Calculated properties

| compound | case | theory | remark | Zn 2p3/2 relative binding energy (substrate line set to zero) [eV] |
|---|---|---|---|---|
| hydroxylated wurtzite ZnO(0001), with 5.6 bridging OH per nm² | surface Zn atom (bonded to 4 O; 1.3 Å below the adsorbate-free surface's top heavy atom) beside intact adsorbed trisilylamine, coverage 0.92 per nm² | PBEsol ΔSCF on r²SCAN+rVV10 geometries | its lab check passed, but had no case like this; the slab has an unscreened polarization field; the slab's own field lowers the top's lines by roughly 0.2 eV against the substrate's; at best metastable, as a reacted form is lower; a bond of the surface opens | 0.20 |